DFT results

Zn₄Se₃Te [Pmm2, no. 25], sheared by +1.8% between the [100] and [001] axes
functional: r2SCAN+rVV10
⟨d_NN⟩: 2.528 Å
distance from tellurium to the closest atom in its first coordination shell: 2.663 Å
longest Te–X distance (X = first-shell neighbor): 2.674 Å